TaB2 (space group I41/amd) was studied in LAK, where its ΔE_f equals -0.6 eV atom⁻¹. When TaB2 (hexagonal, P6/mmm) is measured, the formation enthalpy is -209.3 kJ/mol.
Cd4S2TeSe (space group I-4m2) was studied in TM, where its ΔE_f equals -0.5 eV atom⁻¹.
CdAlAsSe (space group R3m) was studied in hybrid DFT (HSE06) (remark: doubtful: it includes the strain energy of another functional's geometry), where its ΔE_f equals -0.7 eV atom⁻¹.
Within TM, Cd6Te5Se (space group P31m) is found to have a ΔE_f of -0.4 eV atom⁻¹.
Ba4Mg3ZnGe4 (space group I-42m) was studied in DFT (PBEsol), where its ΔE_f equals -0.6 eV atom⁻¹.
Within SCAN, ordered HgSn2Se2.5Te0.5 (space group P3m1) (remark: doubtful: it includes the strain energy of another functional's geometry) is found to have a ΔE_f of -0.2 eV atom⁻¹.
La4NiGa3 (space group Pmm2) was studied in DFT (r2SCAN), where its ΔE_f equals -0.6 eV atom⁻¹.
Cu3TaS3Te (space group R3m) was studied in DFT (PBEsol), where its ΔE_f equals -0.5 eV atom⁻¹.
BaSrCaFeO6 (space group F-43m) was studied in DFT (LDA) (remark: doubtful: it includes the strain energy of another functional's geometry), where its ΔE_f equals -2.4 eV atom⁻¹.
TaAgCu2 (space group P4/mmm) was studied in DFT (PBEsol), where its ΔE_f equals 0.1 eV atom⁻¹.
Ag2HfP2 (space group P-3m1) was studied in PET-MAD-S 1.6 (machine-learned potential), where its ΔE_f equals -0.5 eV atom⁻¹.
Zr3SnSe8 (space group R-3m) was studied in HSE06+D3(BJ), where its ΔE_f equals -1.2 eV atom⁻¹.
TaTiMoRh (space group P4mm) was studied in optB88-vdW, where its ΔE_f equals -0.5 eV atom⁻¹.
ordered Hf0.25Zr0.75C (space group Pm-3m) was studied in DFT (PBEsol), where its ΔE_f equals -1.0 eV atom⁻¹.
Ti5WSb2 (space group P-4m2) was studied in mBEEF, where its ΔE_f equals -0.4 eV atom⁻¹.
Within hybrid DFT (HSE06), SrInGaSnO6 (space group R3) is found to have a ΔE_f of -2.0 eV atom⁻¹.